Compound; Space group; Case; Theory; Remark; Result
surface step Al(CH3)2ClF* + TaF4* → Ta(CH3)F4* + Al(CH3)ClF* on the aluminum-terminated (110) face of Al3Ta; -; -; rev-vdW-DF2; "this method missed its lab check; the saddle is only one stage's, and another may be higher; the barrier may be too low, as DFT didn't follow the whole path; DFT didn't follow the whole path"; activation energy Ea (reference: reactants adsorbed separately) 1.14 eV
SiC; P63mc; double Shockley stacking fault (6,2) on (0001), 4H polytype, Zhdanov numbers counted towards the Si face; HSE06 on r2SCAN geometries; -; −eΔφ across the fault, going toward the cation face (φ = electrostatic potential) -0.260 eV
an isolated pair of neutral Na and Os atoms; -; lowest electronic state found, head-on collision, by centre-of-mass energy; scalar-relativistic MP2; "not checked against measurements; lacks spin-orbit coupling, which matters here"; "minimum approach distance at an energy of 1 eV 2.002 Å; minimum approach distance at an energy of 3 eV 1.823 Å; minimum approach distance at an energy of 10 eV 1.537 Å; minimum approach distance at an energy of 30 eV 1.271 Å; minimum approach distance at an energy of 100 eV 0.997 Å"
one W atom on a perfect, vacancy-free 1H-WS2 ML sheet (freestanding); -; -; r2SCAN+rVV10; "not checked against measurements; a trap on the path costs more to leave; assumes that the spin changes freely"; through-sheet diffusion barrier from where the atom lands 2.28 eV
the gas-phase dissociative ionization e⁻ + WSCl2 → WCl2⁺ + S + 2 e⁻; -; -; B2GP-PLYP-D3(BJ)//ωB97X-D3(BJ); "not checked against measurements; a ground state's spin is unsure"; thermodynamic threshold (T = 0 K) 13.68 eV
amorphous phase of In-Ga-Zn-O with 4:2:3 cation stoichiometry; -; "O atom (bonded to 3 In and 1 Zn; 3.19 Å from the defect) at interstitial H (charge +1; as a hydroxyl; nearest metals Ga at 2.5 Å, In at 2.5 Å, In at 2.6 Å, Ga at 2.7 Å and In at 2.8 Å)"; LAK on r2SCAN geometries; "such values missed their lab check; a learned potential made the glass"; nuclear quadrupole coupling constant C_Q of ¹⁷O 2.73 MHz
TiO2:Ta (anatase, 4 Ta in place of Ti plus 1 vacant Ti site per 12 f.u.); -; space group P1, lowest-energy configuration sampled, fully relaxed at zero pressure, a ≤ b in the parent anatase frame, single domain, strain held fixed, 0 K; DFT (LDA); the same calculation in r2SCAN+rVV10 missed its lab check; "average total (electronic + ionic) dielectric constant 42.7; zero-frequency relative permittivity along a 56.0; b-axis static dielectric constant 50.7; c-axis static dielectric constant 21.4"
Si–O bond cleavage in Si(OH)2F-OSiH3 (SiO2 cluster model) by HF2⁻ and NH4⁺ in aqueous solution; -; associative reaction path, 1 M etchant as a preformed complex, 3 added explicit waters; ωB97M-V/C-PCM//B3LYP-D4; this method missed its lab check; "maximum Gibbs energy rise from the reactants or any minimum to a later transition state at 25 °C 39.7 kJ mol⁻¹; log10 of the Eyring rate constant per bond (s⁻¹) at 25 °C and 1 M preassociated etchant 5.8"
transition state in the aqueous cleavage of the Si-O bond of Si(CH3)3-OSiH3 (a cluster model of a low-k organosilicate) by HF with H3O⁺; -; "3 further explicit waters, etchant at 1 mol/L, its parts already together, direct path with no adduct; at this point: Si-F forms, Si-O breaks and 3 H transfers"; ωB97M-V/SMD//B3LYP-D4; -; "Wiberg bond index of the Si–O bond to the leaving group 0.42; IAO atomic charge at the Si centre 1.53 e; q_IAO(leaving O) -0.85 e; Wiberg bond index of the forming Si–F bond 0.20"
gaseous IrMeCl2; -; name: dichloro(methyl)iridium; ωB97M-V without VV10//ωB97X-D3(BJ); not checked against measurements; orientationally averaged static electronic polarizability 12.4 Å³
bare W(110); -; "tetrakis(dimethylamido)molybdenum adsorbed on a full inhibitor layer of acetylacetone (enol) (bound by Hacac → C5H7O2* + ½ H2; 2.7 per nm²), less one molecule per cell,, 1.48 nm² cell"; transition-state theory on rev-vdW-DF2//r2SCAN+rVV10; "not checked against measurements; it binds more strongly between the inhibitors; its electronic state is in doubt; rates may be too high at low temperature; with estimated vibrations"; "Arrhenius activation energy Ea,des for desorption of the intact molecule, T = 250 °C 0.89 eV; lg(k_des/s⁻¹), molecular desorption, T = 150 °C 8.0; lg(k_des/s⁻¹), molecular desorption, T = 250 °C 10.1; lg(k_des/s⁻¹), molecular desorption, T = 350 °C 11.4"
amorphous phase of In-Ga-Zn-O with 2:2:1 cation stoichiometry; -; "O atom (bonded to 3 In; 2.62 Å from the defect) at interstitial H (charge -1; as H on metal; nearest metals In at 2.0 Å, Ga at 2.1 Å, In at 2.2 Å, Ga at 2.6 Å and Ga at 3.0 Å)"; DFT-r2SCAN; "such values missed their lab check; a learned potential made the glass; usually not the lowest form at this charge"; "nuclear quadrupole coupling constant C_Q of ¹⁷O 5.00 MHz; EFG asymmetry parameter η 0.42"
elementary step MoOCl4* → MoOCl3* + Cl* on the Si termination of tetragonal MoSi2(112) at 12.1 nm⁻² O precoverage; -; slab cell with a surface area of 1.24 nm²; harmonic transition-state theory on r2SCAN+rVV10//rev-vdW-DF2; "the same calculation in rev-vdW-DF2 missed its lab check on clean surfaces' barriers; the layer has a lower arrangement that the search missed; the surface itself rearranges; may include a further rebuilding of the surface; any barrier to entering the layer is left out"; log₁₀ of the reaction probability per gas-surface collision at 300 °C, without blocking by the layer 0.0
(0001) surface of ruthenium with every fcc hollow occupied by one hydrogen atom; -; Xe atom (no bond to the surface) of reacted XeF2 (split into Xe (with no bond to the surface), F (on Ru) and HF (with H from the slab, with no bond to the surface)), surface concentration Γ = 0.99 nm⁻²; RPBE ΔSCF on r2SCAN+rVV10 geometries; "its lab check passed, but had no case like this; other products may be lower"; Xe 3d5/2 binding energy (referenced to the Fermi level, calibrated to one measured line) 669.83 eV
(02-21) twin boundary in corundum Al2O3; -; -; DFT-r2SCAN; not checked against measurements; "γGB 1.763 J/m^2; BFV (boundary free volume per unit area) 0.49 Å"
amorphous InGaZnO4 with a low mass density of 4.75 g cm⁻³; -; "Zn atom (neighbours O at 1.89, 2.04, 2.04 and 2.14 Å; nearest metal Ga at 2.70 Å), sample 8, generated by quenching, no defect introduced"; DFT-r2SCAN; "not checked against measurements; a learned potential made the glass"; initial-state chemical shift of the Zn 1s binding energy from its mean in the defect-free film 0.50 eV
isolated system of one neutral selenium atom and one neutral mercury atom; -; state: lowest found, energy reference: free atoms; scalar-relativistic r2SCAN; not checked against measurements; pair potential V(r) at r = 2.4 Å -0.364 eV
the gas-phase dissociative electron attachment e⁻ + Ge(vinyl)2 → Ge(vinyl) + C2H3⁻; -; -; ωB97M-V//ωB97X-D3(BJ); not checked against measurements; thermodynamic threshold (T = 0 K) 2.52 eV
tetragonal (P42/nmc) HfO2 with Al on 6.25% of the cation sites, compensating vacancies on 1.56% of the O sites and uncompensated vacancies on 3.12% of the O sites; -; stress-free, one quasi-random Hf30Al2O61 cell; r2SCAN+rVV10; "this method missed its lab check; the tetragonal cell is distorted, and is tetragonal only on average"; "direction-averaged clamped-strain static permittivity 25.7; smallest eigenvalue of the static εr tensor at zero strain change 20.4; intermediate principal clamped static permittivity ε^S 27.5; largest principal static relative permittivity ε^S 29.3"
perovskite SrTiO3 with 1 Al for Ti and 1 Nb for Ti in 8 formula units; -; lowest arrangement found, stress-free, space group Pm, pseudocubic axes a ≤ b ≤ c; r2SCAN+rVV10; "this method missed its lab check; the cell is polar, so this may be a frozen ferroelectric's response; omits the quantum motion that keeps real SrTiO3 non-polar"; "frequency of the a-polarised soft phonon 106 cm⁻¹; soft-mode wavenumber along b 105 cm⁻¹; wavenumber of the soft transverse optical phonon polarised along c 79 cm⁻¹; relative weight of the soft mode in the phonon part of the permittivity (E ∥ a) 0.19; soft-mode fraction of the ionic dielectric constant along b 0.23; soft-mode dielectric strength normalised to the sum over all polar phonons (E ∥ c) 0.93"
zinc monoxide (ZnO); -; substitutional silicon on the zinc site, charge +2, C3v symmetry, local vibrational mode: the highest of 3, 2-fold degenerate; DFT-r2SCAN; its lab check passed, but had no case like this; "harmonic wavenumber 832 cm⁻¹; harmonic frequency with the defect's ²⁸Si replaced by ³⁰Si 820 cm⁻¹"
B on S's site in free-standing monolayer 1T-HfS2; -; -; dielectric-dependent range-separated hybrid r2SCAN; "depends on the cell's size; one charge is never the lowest in HSE06 (negative U); such values missed their lab check"; "(-1/0) charge transition level above the VBM 2.48 eV; (-1/0) charge transition level below the CBM 0.57 eV; defect level ε(0/-1) with respect to the vacuum level -5.01 eV"
intermetallic Ni2Al3; P-3m1; substitutional magnesium on the aluminum site, aluminum site, Wyckoff 1a; RPBE; not checked against measurements; "formation energy relative to the most stable Mg site in the extreme Ni-rich limit, where a native defect has zero formation energy 0.08 eV; formation energy relative to the most stable Mg site in the extreme Al-rich limit, where a native defect has zero formation energy 0.35 eV; defect formation energy relative to the lowest-energy Mg site, with chemical potentials halfway between their extremes 0.08 eV"
tetragonal (P42/nmc) ZrO2 with Ce on 6.25% of the cation sites; -; clamped to the polar phase's (001) plane at -1% biaxial strain, in its own lowest orientation, one quasi-random Zr30Ce2O64 cell; DFT-r2SCAN; the same calculation in r2SCAN+rVV10 missed its lab check; "direction-averaged clamped-strain static permittivity 49.0; static κ normal to the film at fixed strain, in-plane fourfold axis 66.7; smallest eigenvalue of the static εr tensor at zero strain change 19.2; intermediate principal clamped static permittivity ε^S 60.9; largest principal static relative permittivity ε^S 66.7"